Simulation summary

At the HSE06@PBE level, a nanosheet of GaS (gallium(II) sulfide) shows an ionization potential (IP) of 6.77 eV.